Simulation summary

Si: silicon with 1 P and 2 Sb added, and 4 Si removed, in charge state +2, structure f7b22e by PBEsol -> relative energy (starting structure = 0) -0.34 eV